Simulation summary

compound & case & theory & remark & result \\
\hline
the gas-phase ligand exchange MoHCl3 + SiH4 → MoH2Cl2 + SiH3Cl & - & PW6B95-D3(BJ)//ωB97X-D3(BJ) & not checked against measurements & Δ$_{r}$H(298 K) 59.0 kJ mol⁻¹ \\
gas-phase proton-transfer reaction YCl$_{3}$ + N$_{2}$H$_{4}$ → Y(NH$_{2}$NH)Cl$_{2}$ + HCl & - & PW6B95-D3(BJ)//ωB97X-D3(BJ) & the same calculation in ωB97M-V missed its lab check on transition metals' reaction enthalpies & Δ$_{r}$H(298 K) 46.8 kJ mol⁻¹ \\
WOF$_{4}$ + SiH$_{2}$Cl$_{2}$ → WH(O)F$_{3}$ + SiHCl$_{2}$F (gas-phase ligand exchange) & - & r²SCAN-D4//ωB97X-D3(BJ) & not checked against measurements & Δ$_{r}$H(298 K) -0.7 kJ mol⁻¹ \\
gas-phase oxidative addition Ru(C2H5)Cp(CO) + HF → RuH(C2H5)CpF(CO) & - & r²SCAN-D4//ωB97X-D3(BJ) & the same calculation in ωB97M-V missed its lab check on transition metals' reaction enthalpies; a species has a lower, rearranged form; the path may end in a higher isomer of the product & Δ$_{r}$H(298 K) 4.0 kJ mol⁻¹ \\
gas-phase abstraction MoHCp(CO)3 + Cl → MoCp(CO)3 + HCl & - & PW6B95-D3(BJ)//ωB97X-D3(BJ) & the same calculation in ωB97M-V missed its lab check on transition metals' reaction enthalpies & Δ$_{r}$H(298 K) -147.4 kJ mol⁻¹ \\
bimolecular gas-phase insertion step SiF$_{2}$ + SiCl(CH$_{3}$)$_{3}$ → CH$_{3}$SiCl(CH$_{3}$)SiF$_{2}$CH$_{3}$ & - & r²SCAN-D4//ωB97X-D3(BJ) & - & Δ$_{r}$H(298 K) -146.0 kJ mol⁻¹ \\
oxidative addition of PH$_{3}$ to Ir(acac)(CO)$_{2}$ to form IrH(acac)(PH$_{2}$)(CO)$_{2}$ in the gas phase & acac: acetylacetonate & ωB97M-V//ωB97X-D3(BJ) & this method missed its lab check on transition metals' reaction enthalpies & Δ$_{r}$H(298 K) -21.7 kJ mol⁻¹; Gibbs free energy of the products relative to the reactants at 100 °C and 1 bar 32.0 kJ mol⁻¹; Gibbs free energy of the products relative to the reactants at 200 °C and 1 bar 46.8 kJ mol⁻¹; Gibbs free energy of the products relative to the reactants at 300 °C and 1 bar 61.4 kJ mol⁻¹; Gibbs free energy of the products relative to the reactants at 400 °C and 1 bar 75.9 kJ mol⁻¹ \\
bimolecular gas-phase insertion step SiHCl + SiCl$_{4}$ → SiHCl$_{2}$SiCl$_{3}$ & - & CCSD(T)//ωB97X-D3(BJ) & - & Δ$_{r}$H(298 K) -186.3 kJ mol⁻¹ \\
protolysis VOCl$_{3}$ + (CH$_{3}$)$_{3}$CNH$_{2}$ → VO((CH$_{3}$)$_{3}$CNH)Cl$_{2}$ + HCl (gas phase) & - & CCSD(T)//ωB97X-D3(BJ) & the same calculation in ωB97M-V missed its lab check on transition metals' reaction enthalpies & Δ$_{r}$H(298 K) -18.7 kJ mol⁻¹ \\
SiCl$_{2}$(CH$_{3}$)$_{2}$ + Al(CH$_{3}$)$_{3}$ → SiCl(CH$_{3}$)$_{3}$ + Al(CH$_{3}$)$_{2}$Cl (gas-phase ligand exchange) & - & PW6B95-D3(BJ)//ωB97X-D3(BJ) & not checked against measurements & Δ$_{r}$H(298 K) -74.0 kJ mol⁻¹ \\
the gas-phase protolysis WHCp2I + HI → WCp2I2 + H2 & - & PW6B95-D3(BJ)//ωB97X-D3(BJ) & the same calculation in ωB97M-V missed its lab check on transition metals' reaction enthalpies & Δ$_{r}$H(298 K) -63.1 kJ mol⁻¹ \\
the gas-phase ligand exchange RuCl4 + GeH4 → RuHCl3 + GeH3Cl & - & r²SCAN-D4//ωB97X-D3(BJ) & not checked against measurements; a ground state's spin is unsure & Δ$_{r}$H(298 K) -34.9 kJ mol⁻¹ \\
gas-phase proton-transfer reaction Mo(CH$_{3}$O)Cl$_{3}$ + CH$_{3}$OH → Mo(CH$_{3}$O)$_{2}$Cl$_{2}$ + HCl & - & PBE0-D3(BJ)//ωB97X-D3(BJ) & the same calculation in ωB97M-V missed its lab check on transition metals' reaction enthalpies & Δ$_{r}$H(298 K) 16.6 kJ mol⁻¹ \\
the gas-phase protolysis RuF5 + HCl → RuClF4 + HF & - & CCSD(T)//ωB97X-D3(BJ) & the same calculation in ωB97M-V missed its lab check on transition metals' reaction enthalpies & Δ$_{r}$H(298 K) -70.7 kJ mol⁻¹ \\
the gas-phase ligand exchange GaHF2 + AlH3 → GaH2F + AlH2F & - & r²SCAN-D4//ωB97X-D3(BJ) & not checked against measurements & Δ$_{r}$H(298 K) -99.7 kJ mol⁻¹ \\
protonolysis reaction Ti(CH$_{3}$)Cl$_{3}$ + CH$_{3}$CH(CH$_{3}$)OH → Ti(CH$_{3}$CH(CH$_{3}$)O)(CH$_{3}$)Cl$_{2}$ + HCl in the gas phase & - & CCSD(T)//ωB97X-D3(BJ) & the same calculation in ωB97M-V missed its lab check on transition metals' reaction enthalpies & Δ$_{r}$H(298 K) -17.0 kJ mol⁻¹ \\